Calculations on a Sn-for-As substitution in CdNaAs (space group Pnma) (doped with 25% tin) with r²SCAN yield a mean distance from the doped site to its 9 nearest neighbours of 3.094 Å and a change in volume per atom of 4.447 %.